Simulation summary

Calculations on Mn₃Ru₃BAs₂ (space group P6̄2m) with r2SCAN meta-GGA yield a net magnetization of 0.0 μB per atom.
Calculations on Tl₂BaPbTe₄ (space group I4̄2m) with r²SCAN+rVV10 yield a volume per atom of 35 Å³ per atom.
Calculations on CsCrBr2Cl (space group P4/mmm) with r²SCAN+rVV10 yield a density ρ of 4.50 g/cm^3, an atomization energy per atom of 3.36 eV atom⁻¹ and a N(E_F) of 0.177 per eV per atom.
Calculations on MnCrOF5 (space group P1) with r²SCAN+rVV10 yield a volume per atom of 11 Å³ per atom.
With r2SCAN meta-GGA, we obtain for LuScPt₂ (space group Fm3̄m) a net magnetization of 0.0 μB per atom.
Calculations on AgPb₄O₄Cl (space group P4/n) with DFT (PBE) yield a calculated energy gap of 2.4 eV.
With r2SCAN meta-GGA, we obtain for Fe₃ZnN (space group R3̄m) a formation energy from the elements of -0.1 eV atom⁻¹.
With r²SCAN+U+rVV10, we obtain for Rb3V2Br9 (space group P63/mmc) (remark: the magnetic order is undecided) a net magnetization of 0.3 μB per atom.
Calculations on V₆MoGe₆ (space group P6/mmm) with r2SCAN meta-GGA yield a volume per atom of 15 Å³ per atom.
With r2SCAN meta-GGA, we obtain for SnTa2MoS6 (space group P6322) a volume per atom of 21 Å³ per atom.
With DFT (PBE), we obtain for T1-phase NaNbO3 (space group Cmcm) a net magnetization of 0.0 μB per atom.
With r²SCAN+rVV10, we obtain for Ba3S2 (space group Fddd) a density ρ of 4.02 g/cm^3 and an atomization energy per atom of 4.45 eV atom⁻¹.